Cu5NiSe8 [F-43m] / TM (remark: doubtful: it includes the strain energy of another functional's geometry) / formation energy per atom -0.01 eV per atom
Bi2 K2 Li1 Rb3 [R-3m] / r²SCAN / formation energy per atom -0.52 eV per atom
Hg1 La1 Pd4 [F-43m] / PBEsol / formation energy per atom -0.65 eV per atom
Ni3 Ru2 Si5 [Cmmm] / revTPSS (remark: doubtful: it includes the strain energy of another functional's geometry) / formation energy per atom -0.54 eV per atom
LaAlO3 (LAO) [C2/c] / PBEsol+D3 / formation energy per atom -3.28 eV per atom [expt.: La2Al2O6 (R-3c): formation enthalpy -3588 kJ/mol (298 K)]
TaNbW2Co12 [Fmm2] / r²SCAN (remark: doubtful) / formation energy per atom 0.03 eV per atom
As1 Ca2 Mg1 Sb1 [Cmc21] / HSE06 / formation energy per atom -1.11 eV per atom
Fe2Pt6Ni [Fmmm] / MACE-MPA-0 (machine-learned potential) / formation energy per atom -0.19 eV per atom
Al4 As4 Ga1 In1 Sb2 [Cm] / HSE06 / formation energy per atom -0.43 eV per atom
Bi1 In4 La3 O12 [Pm] / r²SCAN / formation energy per atom -2.52 eV per atom
Ag4 Al4 Cd1 In3 Sc4 [Immm] / PBEsol / formation energy per atom -0.32 eV per atom
Pb2HgO2Cl2 [C2/m] / revTPSS (remark: doubtful: it includes the strain energy of another functional's geometry) / formation energy per atom -1.01 eV per atom
Ir1 V5 [Cmmm] / MS1 (remark: doubtful: it includes the strain energy of another functional's geometry) / formation energy per atom -0.37 eV per atom
As1 Ba2 Sb1 Y2 [Cmcm] / vdW-DF-C09 (remark: doubtful: it includes the strain energy of another functional's geometry) / formation energy per atom -0.97 eV per atom
VCu2 [P6/mmm] / OFR2 (remark: doubtful: it includes the strain energy of another functional's geometry) / formation energy per atom 0.07 eV per atom
C2 Hf2 N1 Zr1 [P-3m1] / HSE06 (remark: doubtful: it includes the strain energy of another functional's geometry) / formation energy per atom -1.36 eV per atom
As3 Ga3 Sc10 [P-62m] / HSE06 / formation energy per atom -0.97 eV per atom
Hf4Ni4Bi3Sb [Fmm2] / r²SCAN (remark: doubtful: it includes the strain energy of another functional's geometry) / formation energy per atom -0.40 eV per atom
Ba2Pt2Al3 [C2/m] / PET-MAD-S 1.6 (machine-learned potential) / formation energy per atom -0.86 eV per atom
Ge2 K2 O7 Pb2 [P-3] / LDA (remark: doubtful: it includes the strain energy of another functional's geometry) / formation energy per atom -1.84 eV per atom
Br3 Cl1 Cs2 Hg1 [Immm] / PBEsol / formation energy per atom -1.41 eV per atom
Mg1 S3 Te1 Zn3 [Pm] / r²SCAN / formation energy per atom -1.02 eV per atom
Se3 Sn2 Te3 Ti1 [P1] / rev-vdW-DF2 / formation energy per atom -0.41 eV per atom
As1 Ba1 O8 P1 Ti1 [P3] / SevenNet-l3i5 (machine-learned potential) / formation energy per atom -2.39 eV per atom
Ag1 Cl6 Rb2 Rh1 [Fm-3m] / r²SCAN / formation energy per atom -1.40 eV per atom
ordered GaSe0.75S0.25 [Pmc21] / LDA (remark: doubtful: it includes the strain energy of another functional's geometry) / formation energy per atom -0.58 eV per atom
Ga1 Sn1 Ti4 [P-6m2] / PBEsol / formation energy per atom -0.41 eV per atom
Hf1 Sc1 Zr2 [Pnma] / r²SCAN / formation energy per atom -0.02 eV per atom
Ag1 Au1 Pd1 Sn1 [P3m1] / TM (remark: doubtful: it includes the strain energy of another functional's geometry) / formation energy per atom -0.10 eV per atom
Ag1 Au1 K2 Te4 Zr1 [C222] / BLYP / formation energy per atom -0.85 eV per atom
Ge2 Nb3 [P4/mbm] / LDA (remark: doubtful: it includes the strain energy of another functional's geometry) / formation energy per atom -0.48 eV per atom
LaSbO4 (lanthanum orthoantimonate) [C2/c] / HSE06 / formation energy per atom -2.44 eV per atom